Simulation summary

According to r2SCAN+rVV10, melt-quenched amorphous Al-Si-P-O (cation ratio Al:Si:P = 52:25:23) (remark: a learned potential made the glass) has a density (d) of 2.574 g/cm^3, a modulus of elasticity in tension of 85.2 GPa, an avg. CN of cations of 4.17, an average bond length d_avg of 1.689 Å and a formation energy relative to the pure elements of -2.93 eV/atom.
According to r2SCAN with HSE06's shift, melt-quenched amorphous Hf-Ti-Y-O (cation ratio Hf:Ti:Y = 54:35:11) (remark: a learned potential made the glass) has a calculated E_g (Tauc) of 4.32 eV and a n (λ = 633 nm) of 2.184.
At the r²SCAN level, melt-quenched amorphous Hf-doped Al2O3 (12 cation % Hf) (remark: a learned potential made the glass) shows a static dielectric constant of 9.45.
According to r²SCAN, melt-quenched amorphous Si23.3Al15.5O44.1N17.1 (remark: a learned potential made the glass) has a static dielectric constant of 6.85.
According to r2SCAN with HSE06's shift, amorphous Ge40As10Te50 (remark: a learned potential made the glass) has a n (λ = 1550 nm) of 4.699.
According to r²SCAN, melt-quenched amorphous Hf-doped Ta2O5 (8 cation % Hf) (remark: a learned potential made the glass) has a static dielectric constant of 18.7.
At the r2SCAN with HSE06's shift level, melt-quenched amorphous La-Al-Zr-O (cation ratio La:Al:Zr = 53:41:6) (remark: a learned potential made the glass) shows a calculated E_g (Tauc) of 5.58 eV and a n (λ = 633 nm) of 1.940.
According to r2SCAN+rVV10, amorphous Hf91La9 oxynitride with 10% N (remark: a learned potential made the glass) has a density (d) of 9.352 g/cm^3, a modulus of elasticity in tension of 145 GPa, an avg. CN of cations of 6.40, an average bond length d_avg of 2.162 Å and a formation energy relative to the pure elements of -3.53 eV/atom.
At the r2SCAN with HSE06's shift level, melt-quenched amorphous arsenic-tellurium-selenium (22 at.% As, 17 at.% Te and 61 at.% Se) (remark: a learned potential made the glass; this method failed a lab check: Tauc gap, between like materials) shows a calculated E_g (Tauc) of 1.07 eV.
At the a learned potential level, melt-quenched amorphous Si-Y-Sc-O (cation ratio Si:Y:Sc = 62:22:16) shows a mass per unit volume of 3.119 g/cm^3, a number density of 72.18 atoms/nm³ and a cation coordination number (average) of 4.807.
According to r2SCAN+rVV10, melt-quenched amorphous IGZO (In:Ga:Zn = 71:16:13) (remark: a learned potential made the glass) has a density (d) of 6.650 g/cm^3, a modulus of elasticity in tension of 114 GPa, an avg. CN of cations of 5.38, an average bond length d_avg of 2.114 Å and a formation energy relative to the pure elements of -1.80 eV/atom.
At the r2SCAN+rVV10 level, melt-quenched amorphous ITZO (In:Sn:Zn = 56:24:20) (remark: a learned potential made the glass) shows a density (d) of 6.652 g/cm^3, a modulus of elasticity in tension of 115 GPa, an avg. CN of cations of 5.47, an average bond length d_avg of 2.113 Å and a formation energy relative to the pure elements of -1.75 eV/atom.
According to r²SCAN, amorphous In72Si28 oxide (remark: a learned potential made the glass) has a static dielectric constant of 12.9.
At the r2SCAN with HSE06's shift level, melt-quenched amorphous Ta-doped HfO2 (7 cation % Ta) (remark: a learned potential made the glass) shows a calculated E_g (Tauc) of 5.27 eV and a n (λ = 633 nm) of 2.102.
According to r2SCAN with HSE06's shift, melt-quenched amorphous ZTO (Zn:Sn = 69:31) (remark: a learned potential made the glass) has a n (λ = 633 nm) of 2.065.
According to r2SCAN+rVV10, melt-quenched amorphous germanium-silicon-antimony-tellurium (29 at.% Ge, 24 at.% Si, 16 at.% Sb and 31 at.% Te) (remark: a learned potential made the glass) has a density (d) of 4.987 g/cm^3, a modulus of elasticity in tension of 40.0 GPa, an average coordination number of 3.26, an average bond length d_avg of 2.584 Å and a formation energy relative to the pure elements of 0.112 eV/atom.